* α-cristobalite SiO2(101) (4.9 single silanols per nm²) with adsorbed CF2, adsorbed as the whole molecule, 0.61 per square nanometre: r2SCAN+rVV10 (remark: this method missed its lab check; at best metastable, as a reacted form is lower in r2SCAN+rVV10) adsorption energy (negative if bound) -0.41 eV
* MeOH adsorbed on amorphous Al2O3 with 7.2 F per nm², adsorbed as the whole molecule, 0.90 per square nanometre: ωB97M-V//r2SCAN+rVV10 (remark: not checked against measurements; one small patch, and a learned potential made the glass; the surface is metastable, as it has a lower form) adsorption energy (negative if bound) -1.57 eV
* NH3 on Mo(110) with 7.1 preadsorbed F atoms per nm², surface cell area 1.12 nm²: rev-vdW-DF2 (remark: this method missed its lab check on clean surfaces) adsorption energy E_ads (negative = bound) -1.09 eV, ΔΔE_ads vs. clean surface (positive = weaker binding) 0.03 eV
* InMe3 adsorbed on Si(100)-(2×1), with one H on each dimer atom, adsorbed as the whole molecule, 0.85 per square nanometre: RPBE-D3//r2SCAN+rVV10 (remark: not checked against measurements; at best metastable, as a reacted form is lower in r2SCAN+rVV10) adsorption energy (negative if bound) -0.41 eV
* O3 adsorbed on bare monoclinic HfO2(-111), coverage 0.76 per nm², intact: HSE06-D3//r2SCAN+rVV10 adsorption energy (negative if bound) -1.01 eV
* CO2 adsorbed on Ru(0001), with a full layer of H in fcc hollows, coverage 0.99 per nm², intact: rev-vdW-DF2 (remark: not checked against measurements) adsorption energy (negative if bound) -0.15 eV